[DFT-PBEsol] Sn diffusion along the coincidence interface of Cu(111) with bcc Ta(110), domain matching at 14:10 surface unit cells, 10.2° twist, Ta carrying strains of 3.1% and -2.7% (remark: the same calculation in r2SCAN missed its lab check; an idealized interface; may depend on the cell's width): migration barrier of the Sn_Cu–V_Cu complex in the [-101] direction = 1.36 eV, migration barrier of the Sn_Cu–V_Cu complex in the [1-21] direction = 1.36 eV